Simulation summary

Compound	Case	Functional	Remark	Result
clean rutile TiO₂(110)	ordered monolayer of the carboxylic acid C5H10O2 (R-COOH → RCOO* + H*, R = butyl, H* on a surface anion)	r2SCAN+rVV10 on rev-vdW-DF2 geometries	this kind of calculation missed its lab check; sensitive to the slab's thickness; at one density or more, not every molecule is bonded to the surface; at one density or more, protons moved, so the layer isn't quite the equation's product	packing density with the lowest energy per molecule (out of 2.61, 3.49 and 5.23) 2.61 molecules/nm²
bare ZnO(101̄0) in the wurtzite structure	ordered monolayer of the phosphonic acid C6H6F9O3P (R-PO(OH)2 → RPO3H* + H*, R = 1H,1H,2H,2H-perfluorohexyl, H* on a surface anion)	r2SCAN+rVV10 on rev-vdW-DF2 geometries	this kind of calculation missed its lab check	packing density with the lowest energy per molecule (out of 1.99, 2.39 and 2.98) 1.99 molecules/nm²